Calculations on Ba3TmRu2O9 in P63/mmc with r2SCAN meta-GGA yield a n(O 2p) per atom summed over filled states of 5.0 and a DOS-weighted average of E − E_VBM over occupied O 2p states of -3.41 eV.
Calculations on La6As2TeSe3 in C2/m with r²SCAN+rVV10 yield a n(La 5d) per atom summed over filled states of 2.1, a n(La 4f) per atom summed over filled states of 0.2, an occupied La 4f band centre relative to EF of -2.33 eV, a n(As 4s) per atom summed over filled states of 1.5, an occupied As 4s band centre relative to EF of -10.66 eV and a n(As 4p) per atom summed over filled states of 3.7.
With r2SCAN meta-GGA, we obtain for Zr6Bi2Te in #38 a n(Zr 4d) per atom summed over filled states of 3.3, an occupied Zr 4d band centre relative to EF of -1.87 eV, a n(Bi 6s) per atom summed over filled states of 1.6, an occupied Bi 6s band centre relative to EF of -11.97 eV, a n(Bi 6p) per atom summed over filled states of 3.6 and an occupied Bi 6p band centre relative to EF of -3.74 eV.
With r²SCAN+U+rVV10, we obtain for RbKV2Cl8 in R-3 a n(Rb 4p) per atom summed over filled states of 6.0, a DOS-weighted average of E − E_VBM over occupied Rb 4p states of -9.94 eV, a n(K 3p) per atom summed over filled states of 6.0, a DOS-weighted average of E − E_VBM over occupied K 3p states of -12.56 eV, a n(V 3d) per atom summed over filled states of 3.4 and a DOS-weighted average of E − E_VBM over occupied V 3d states of -2.13 eV.